DFT results

Formula & Symmetry & Method & Hole mass (at 23° from [101]) [m_e] & Hole mass (at 12° from [10−1]) [m_e] & Hole mass (along b) [m_e] \\
\hline
MgCoCm$_{2}$O$_{6}$ & #14 & r2SCAN+U & 6.8 & 8.2 & 8.6 \\